Computed values

ScMg3Au2 in Pmc21, No. 26
functional: the bands' velocities (r²SCAN, with PBEsol's spin-orbit correction)
ħω_p (r2SCAN, incl. any SOC correction): 3.55 eV

Th2Cu2Sn in Cmmm, No. 65
functional: the bands' velocities (r²SCAN, with PBEsol's spin-orbit correction)
ħω_p (r2SCAN, incl. any SOC correction): 3.50 eV

hP12-WB2 in P63/mmc
functional: the bands' velocities (r²SCAN, with PBEsol's spin-orbit correction)
ħω_p (r2SCAN, incl. any SOC correction): 5.53 eV

CaAu2 in Imma, No. 74
functional: the bands' velocities (r²SCAN, with PBEsol's spin-orbit correction)
ħω_p (r2SCAN, incl. any SOC correction): 5.17 eV